[r2SCAN+U] AlInNi₂O₅ (P2₁): density = 5.89 g/cm³, energy above competing phases = 38 meV/atom
[r2SCAN+rVV10] HfInSbS₅ (P2₁/m): density = 5.07 g/cm³, energy above competing phases = 18 meV/atom, cohesive energy = 4.45 eV/atom
[DFT-r2SCAN] Pt₉Pd₉Fe₈ (P4/m): magnetic moment = 1.2 μB/atom
[DFT-r2SCAN] Ti₂LiNaH₂F₁₂ (P1): volume = 13 Å³/atom